DFT results

With r2SCAN+rVV10, we obtain for tetragonal Ti4Fe5Ga in P4/mmm an average DOS within approximately ±0.2 eV of the Fermi level of 0.299 states/eV per atom. Calculations on triclinic Sn4Ge10SiC in P1 with r2SCAN yield a cell volume per atom of 23.8 Å3/atom. Calculations on tetragonal Nb5Cu(110) in P4/mmm (4.7 Å thick layer) with r2SCAN yield a computed E_gap of 0.00 eV. With rev-vdW-DF2, we obtain for rhombohedral Hf2TiS3Se3 in R3 a formation enthalpy of -1.45 eV per atom.